Crystal & Symmetry & Functional & Remark & Ratio of bulk modulus to shear modulus & Longitudinal sound velocity v_L [km s⁻¹] & Transverse sound velocity [km s⁻¹] & Mean sound speed [km s⁻¹] & Debye temperature (Θ_D) [K] & Lower limit of lattice thermal conductivity [W/(m K)] \\
\hline
La3As2Se & No. 164 & r2SCAN+rVV10 & metallic, and in good metals electrons carry most of the heat & 1.71 & 4.58 & 2.63 & 2.92 & 283 & 0.58 \\
Sc3CoPt2 & Cmmm & r²SCAN & metallic, and in good metals electrons carry most of the heat & 2.35 & 4.72 & 2.46 & 2.75 & 318 & 0.81 \\
Y4MgGa12 & Im-3m & r²SCAN & metallic, and in good metals electrons carry most of the heat & 2.10 & 4.47 & 2.41 & 2.69 & 298 & 0.72 \\
Ti4VCo5 & No. 123 & r²SCAN & metallic, and in good metals electrons carry most of the heat & 1.85 & 6.53 & 3.66 & 4.07 & 515 & 1.4 \\
Co3C & Pnma & r²SCAN & metallic, and in good metals electrons carry most of the heat & 3.55 & 6.27 & 2.84 & 3.20 & 458 & 1.5 \\
La4RhIr2 & No. 12 & r²SCAN & metallic, and in good metals electrons carry most of the heat & 3.17 & 3.14 & 1.48 & 1.67 & 162 & 0.36 \\
Cs2NiFe(CN)6 & Fm-3m & r²SCAN & - & 3.28 & 5.22 & 2.43 & 2.74 & 319 & 0.86 \\
ZrMnGa5 & No. 123 & r²SCAN & metallic, and in good metals electrons carry most of the heat & 1.84 & 4.85 & 2.72 & 3.03 & 353 & 0.88 \\